First-principles data

Crystal, Space group, Method, Mixing energy relative to In3AlP3Sb and Ga3AlP3Sb in the R3m structure [meV/atom]
InGa2AlP3Sb, "Cm, monoclinic", SG4, 12.15